DFT results

Task: estimate the r²SCAN result for a neutral Al vacancy in W4Al3B4 (space group Immm) (Al-rich).
Answer: formation energy E_f 1.1 eV

Task: estimate the r²SCAN result for a neutral Sn vacancy in Sc4RhSn4 (space group C2/m) (Sn-rich).
Answer: formation energy E_f 1.2 eV

Task: estimate the r²SCAN result for a neutral N vacancy (V(N)) in Ba2CdN2 (space group I4/mmm) (N-rich limit).
Answer: formation energy E_f 0.3 eV

Q: What does r2SCAN+U give for a neutral O vacancy (V(O)) in Mn8Sb16O33 (space group P1) (O-rich limit)?
A: The formation energy E_f is 0.5 eV.

Task: estimate the r²SCAN result for a neutral Ti vacancy (V(Ti)) in Rh2TiIn (space group I4/mmm) (Ti-rich limit).
Answer: formation energy E_f 3.0 eV

Q: What does r2SCAN+rVV10 give for a neutral Ge vacancy (V(Ge)) in stannite-type Ag2ZnGeSe4 (Ge-rich limit)?
A: The formation energy E_f is 2.8 eV.

Q: What does r²SCAN give for a neutral Ti vacancy in Ti21Ge11 (space group Amm2) (Ti-rich)?
A: The formation energy E_f is 1.1 eV.

Task: estimate the r²SCAN result for a neutral N vacancy (V(N)) in Ti7MoN8 (space group Amm2) (N-rich limit).
Answer: formation energy E_f 1.1 eV

Task: estimate the r²SCAN result for a neutral O vacancy in GeSi2O6 (space group P32) (O-rich).
Answer: formation energy E_f 3.2 eV

Task: estimate the r²SCAN result for a neutral N vacancy (V(N)) in Li2MgHfZrN4 (space group P3m1) (N-rich limit).
Answer: formation energy E_f 2.0 eV

Task: estimate the r²SCAN result for a neutral Fe vacancy (V(Fe)) in Ti2FeRh (space group Fm-3m) (Fe-rich limit).
Answer: formation energy E_f 1.1 eV

Task: estimate the r2SCAN+rVV10 result for a neutral S vacancy (V(S)) in CaPbS2 (space group P4/mmm) (S-rich limit).
Answer: formation energy E_f 3.2 eV

Task: estimate the r²SCAN result for a neutral O vacancy (V(O)) in Hf3TiO2(AsO4)4 (space group Cm) (O-rich limit).
Answer: formation energy E_f 1.8 eV

Task: estimate the r²SCAN result for a neutral Pt vacancy (V(Pt)) in Ta5NbIr4Pt2Al4Sb2 (space group Amm2) (Pt-rich limit).
Answer: formation energy E_f 2.1 eV

Q: What does r²SCAN give for a neutral O vacancy (V(O)) in Na5ErMo4O16 (space group I41/a) (O-rich limit)?
A: The formation energy E_f is 5.1 eV.

Task: estimate the r2SCAN+rVV10 result for a neutral Te vacancy (V(Te)) in LaZnAsTe (space group P3m1) (Te-rich limit).
Answer: formation energy E_f 3.5 eV